DFT results

DFT-PBEsol run on YZrAl (space group P4/nmm) finished: lowest ω_opt(Γ) (< 0 if imaginary) = 93.99 cm-1, basal-plane ρe-ph at 300 K = 79.34 uOhm cm, phonon resistivity ρph parallel to c at T = 300 K = 95.02 uOhm cm, e-ph coupling constant = 0.593, electron mean free path λ (300 K) = 2.526 nm
DFT-r2SCAN run on double perovskite Ba₂ScNbO₆ finished: lowest ω_opt(Γ) (< 0 if imaginary) = 108.9 cm-1
DFT (LDA) run on Zn₂Hg₂SeTe₃ (space group P3m1, No. 156), -2.4% biaxial strain in the (10-10) plane finished: lowest ω_opt(Γ) (< 0 if imaginary) = 16.90 cm-1
DFT-r2SCAN run on Mg₂CdZnSe₄ (space group I-42m, No. 121) finished: lowest ω_opt(Γ) (< 0 if imaginary) = 64.38 cm-1, orientation-averaged phonon thermal conductivity at 300 K = 7.563 W/m·K, basal-plane (⊥ c) lattice thermal conductivity at T = 300 K = 8.047 W/m·K, average lattice thermal conductivity of the isotopically pure crystal at 300 K = 7.865 W/m·K
DFT-PBEsol run on TlNbO₃ (space group R3m, No. 160) finished: lowest ω_opt(Γ) (< 0 if imaginary) = 104.8 cm-1, ⟨ε∞⟩ = 6.990, directionally averaged long-wavelength refractive index = 2.644
SevenNet-l3i5 (machine-learned potential) run on Lu₄C₃ (space group I-43d, No. 220) finished: lowest ω_opt(Γ) (< 0 if imaginary) = 75.09 cm-1
DFT-r2SCAN run on TaNb₂Au₆Pb₃ (space group Cmmm, No. 65), on the lattice of TaNb2Au6Ga3 finished: lowest ω_opt(Γ) (< 0 if imaginary) = 65.67 cm-1
DFT (LDA) run on Ge₄SeTe₃ (space group Cmmm, No. 65) finished: lowest ω_opt(Γ) (< 0 if imaginary) = -99.08 cm-1